Simulation summary

rhombohedral NbTaLiNaS₆ [R3, no. 146] / PET-OMat-S (machine-learned potential) (remark: doubtful: the cell and its end members may not have kept one structure) / energy of mixing from Li2TaNbS6 and Na2TaNbS6 in the R3 structure 9.286 meV/atom